LuSb2O4Cl [P4/mmm], +2.4% biaxial strain in the (100) plane | r²SCAN | elastic strain energy: 6.772 meV/atom | average in-plane stress (tensile positive): 2.861 GPa